zincblende GaP, P antisite on the Ga site, charge 0, atom: P with 3 Ga at 2.32 Å, 2.2 Å from the defect | PBEsol ΔSCF on r2SCAN geometries (remark: such values missed their lab check, which had only other elements) | P 2p core-level shift relative to the perfect crystal -0.77 eV